Simulation summary

ZrN in Fm-3m, dissolved Mo, rich limits set by the pure elements or spontaneous vacancies, ignoring other compounds
functional: DFT-r2SCAN
remark: not checked against measurements
Q$_{int}$ (equilibrium, Zr-rich, from the most stable site): 8.36 eV
Q$_{int}$ (equilibrium, N-rich, from the most stable site): 10.57 eV

thermal ALD of RuSi on Ru/Si-terminated CsCl-type RuSi(110) from Ru(tmm)(CO)3, then SiHCl3, then H2, doses: 10 Pa for 2 s then 100 Pa for 10 s then 100 Pa for 10 s, with 5 s purges, tmm: trimethylenemethane
functional: a mean-field microkinetic model on rev-vdW-DF2 (worse than guessing on published processes)
remark: this model missed its lab check; the model has no sink for the precursor's carbon, so any that stays limits growth; some by-products' volatility is assumed; no growth of RuSi; that may be false, as this functional puts deposition too far uphill; the amount may depend on the film's assumed reach
net Ru GPC at 300 °C: 0.020 atoms/nm²
net Si GPC at 300 °C: 0.030 atoms/nm²

monoclinic (P21/c) HfO2 with Sr on 3.12% of the cation sites and compensating vacancies on 1.56% of the O sites, clamped to the polar phase's (001) plane at -1% biaxial strain, in its own lowest orientation, one quasi-random Hf31SrO63 cell
functional: r2SCAN+rVV10
monoclinic angle β: 98.2 deg
cell volume per cation: 33.84 Å^3
average in-plane stress (positive = tensile, negative = compressive): -5.2 GPa

reaction Ti(N(CH3)2)4(g) + 2 SiCl4(g) + 2 H2(g) → TiSi2(s) + 4 CH3NCH2(g) + 8 HCl(g)
functional: RPBE//rev-vdW-DF2
remark: this method missed its lab check, putting depositions too far uphill
ΔE$_{el}$ for the reaction: 9.48 eV
reaction free energy at 200 °C with each gas at 1 bar: 3.84 eV
reaction free energy at 300 °C with each gas at 1 bar: 2.81 eV
reaction free energy at 400 °C with each gas at 1 bar: 1.77 eV

H:Si(100)-2×1 with both atoms of every dimer singly terminated, reaction Si-H* + SiH4 → Si-SiH3* + H2 (ligand exchange on a hydrogen-ended surface), 1.18 nm² cell
functional: transition-state theory on r2SCAN+rVV10
remark: not checked against measurements
log10 k for the surface reaction of the adsorbed reactant (k in s⁻¹, 300 °C): -9.4

C36 TaZn$_2$
functional: optB88-vdW//rev-vdW-DF2
remark: not checked against measurements
G$_f$ at 200 °C (harmonic phonon calculation): -0.026 eV atom⁻¹
G$_f$ at 300 °C (harmonic phonon calculation): -0.017 eV atom⁻¹
G$_f$ at 400 °C (harmonic phonon calculation): -0.009 eV atom⁻¹

substitutional N at the O site in a-InGaZnO with In:Ga:Zn = 3:1:2, at an O site originally bonded to Ga at 1.85 Å, Zn at 2.02 Å, Zn at 2.05 Å, In at 2.11 Å, Fermi level at the conduction band minimum, against ½N2 and ½O2
functional: HISS
remark: a learned potential made the glass; not checked against measurements, and a related check on crystals missed; one site in one model; includes a lasting rearrangement of the glass
formation energy in charge state +1: 5.81 eV

β-Si$_3$N$_4$ in P6$_3$/m, V$_{\mathrm{Si}}$ defect, in its lowest form at each charge
functional: DFT-HSE06
remark: the supercell may bias an open shell's anisotropy; not checked against measurements
(0/-1) charge transition level above the VBM at -1.5% hydrostatic volume change: 1.205 eV
(0/-1) charge transition level above the VBM at +1.5% hydrostatic volume change: 1.203 eV
(0/-1) charge transition level above the VBM at -2% biaxial strain in the (001) plane: 1.198 eV
(0/-1) charge transition level above the VBM at +2% biaxial strain in the (001) plane: 1.210 eV
thermodynamic transition level (0/-1) relative to the valence band maximum, uniaxial stress along [100] giving -1% strain, energetically preferred orientation: 1.208 eV
thermodynamic transition level (0/-1) relative to the valence band maximum, uniaxial stress along [100] giving +1% strain, energetically preferred orientation: 1.163 eV

polar orthorhombic (space group No. 29, Pca2_1) HfO$_2$ containing Mo on 6.25% of cation sites and compensating cation-site vacancies on 3.12% of cation sites, stress-free, one quasi-random Hf29Mo2O64 cell, single domain, axis 1 the long one and 3 along the polarization as counted from fluorite
functional: DFT-r2SCAN
remark: not checked against measurements
elastic modulus C44: 80 GPa
elastic modulus C55: 77 GPa
elastic modulus C66: 117 GPa

Sc/Ta co-doped tetragonal ZrO$_2$ (P42/nmc) with 6.25% Sc and 6.25% Ta on the cation sites, stress-free, one quasi-random Zr28Sc2Ta2O64 cell
functional: DFT-PBEsol
remark: the same calculation in r2SCAN+rVV10 missed its lab check
energy relative to the polar o-phase (Pca2_1): 32.7 meV per formula unit

pristine tungsten (110) substrate, N atom (in C5H15N2Si; bonded to 2 C and Si, and to W of the surface) of reacted SiMe2(NMe2)2 (split into C5H15N2Si (on W) and CH3 (on W)), coverage 0.88 per nm²
functional: r2SCAN ΔSCF on r2SCAN+rVV10 geometries
remark: its lab check passed, but had no case like this; other products may be lower
Fermi-referenced N 1s XPS binding energy calibrated to a single measured peak: 398.97 eV

AlAs (aluminum arsenide), Sb$_{\mathrm{As}}$ defect, neutral, 1e20 defects/cm³
functional: PBEsol (partly with r2SCAN force constants) + T-matrix and Boltzmann transport
remark: the same calculation in r2SCAN missed its lab check
κ$_L$ at 200 K: 61.2 W/m·K
κ$_L$ at 400 K: 32.3 W/m·K
κ$_L$ at 600 K: 21.5 W/m·K

gaseous TaI3
functional: ωB97M-V//PBE0-D3(BJ)
ground-spin-state multiplicity: 3

Ga adatom on free-standing single-layer hexagonal BN with a four-atom vacancy (one N plus its three nearest neighbours) whose 6 rim atoms are singly H-terminated, where it lands, in a periodic sheet of 74 atoms
functional: HSE06+rVV10 on r2SCAN+rVV10 geometries
HOMO level, with the atom-side vacuum level as zero: -3.54 eV
LUMO level, with the atom-side vacuum level as zero: -2.01 eV

the gas-phase dissociative ionization e⁻ + SiMe2(NHtBu) → SiMe2 + NHtBu⁺ (rearranged) + 2 e⁻
functional: ωB97M-V//ωB97X-D3(BJ)
remark: not checked against measurements
minimum energy thermochemically required for the reaction at 0 K: 7.97 eV

amorphous Si4O5N2, one He atom, at one cell's lowest site, centred 2.82 Å from the nearest atom of the undisturbed glass, closest contact He to O 2.83 Å
functional: PBE0-D3(BJ) on r2SCAN+rVV10 geometries
remark: not checked against measurements; a learned potential made the glass
solution energy E$_{sol}$ (gas-phase reference, negative = bound): -0.03 eV

isolated neutral P–Tc diatomic system, lowest electronic state found, relative to the separate atoms
functional: scalar-relativistic PBE0
remark: not checked against measurements
energy relative to the separated atoms at R = 1.1 Å: 63.10 eV
energy relative to the separated atoms at R = 1.2 Å: 38.85 eV
energy relative to the separated atoms at R = 1.3 Å: 23.42 eV
energy relative to the separated atoms at R = 1.4 Å: 13.14 eV
energy relative to the separated atoms at R = 1.5 Å: 6.514 eV
energy relative to the separated atoms at R = 1.6 Å: 2.281 eV

clean amorphous Al$_2$O$_3$ surface, reaction Al(acac)3* + 3 H* (on O) → Al vacancy holding 3 H + Al(acac)3(g) at a top Al atom (originally bonded to 3 O), 1.11 nm² cell
functional: rev-vdW-DF2//r2SCAN+rVV10
remark: not checked against measurements; crowded by its periodic images; one patch of a glass that a learned potential made
E$_{des}$ of the etch product: 2.19 eV

Cp/CoAl(110) (Al/Co-terminated), 0.91 nm² cell
functional: r2SCAN+rVV10//rev-vdW-DF2
remark: not checked against measurements; the slab's lower magnetic state isn't used
average formation energy per adsorbate at a coverage of 1.1 nm⁻², relative to gas-phase CH$_4$ and H$_2$: 5.14 eV
average formation energy per adsorbate at a coverage of 2.2 nm⁻², relative to gas-phase CH$_4$ and H$_2$: 5.11 eV
average formation energy per adsorbate at a coverage of 3.3 nm⁻², relative to gas-phase CH$_4$ and H$_2$: 5.51 eV

ferroelectric Pca2_1 ZrO$_2$(001) film sandwiched between Pd(111) electrodes under short-circuit conditions, 8 cation planes thick, fcc Pd strained to fit the film, abrupt single-domain model, polarization counted from cubic fluorite
functional: PBEsol on r2SCAN+rVV10 geometries
remark: not checked against measurements; the electrode is strained by up to 5.9%
out-of-plane electric field in the film (negative when opposite to the polarization): 1.7 MV/cm

RuSb (ruthenium antimonide) in Pnma, (011) top surface, current in that plane and perpendicular to [100], single crystal with fully diffuse surfaces
functional: r2SCAN + a Boltzmann size-effect model
remark: not checked against measurements; its bulk resistivity comes from a calculation that missed its lab check
thin-film resistivity at 295 K and 5 nm thickness: 79.2 micro-ohm cm
thin-film resistivity at 295 K and 10 nm thickness: 70.4 micro-ohm cm
thin-film resistivity at 295 K and 20 nm thickness: 66.3 micro-ohm cm

hexagonal MoSe$_2$ (2H, P63/mmc) with 12.5% Ta occupancy of the Mo site (2.0×10²¹ Ta atoms/cm³), bulk layered crystal, periodic array of neutral dopants, at the undoped r2SCAN+rVV10 lattice, no spin-orbit coupling
functional: HSE06 on r2SCAN+rVV10 geometries
remark: not checked against measurements
number of valence-band holes per acceptor: 1
theoretical forbidden energy gap of the dopant-free host: 1.388 eV

perovskite-type CaTiO$_3$ in which yttrium replaces 3 of the calcium atoms and aluminum replaces 3 of the titanium atoms in 8 formula units, one quasi-random cell, stress-free
functional: DFT-PBEsol
remark: not checked against measurements; the perovskite cell's tilts and polarity may come from its cation order
ΔE$_f$ w.r.t. 0.625 CaTiO$_3$ + 0.375 YAlO$_3$ (both perovskite): 45.2 meV per formula unit

amorphous SiO2 with 4.1 OH per nm², diethylzinc adsorbed on a full inhibitor layer of (dimethylamino)trimethylsilane (bound by SiMe3(NMe2) + H* → SiC3H9* + C2H7N; 2.8 per nm²), 1.45 nm² cell, gas at 10 Pa
functional: transition-state theory on r2SCAN+rVV10
remark: not checked against measurements; one patch of a glass that a learned potential made; the slab has a lower form; with estimated vibrations
log10 θ$_{mol}$,eq (fractional, non-reactive) at 250 °C: -8.2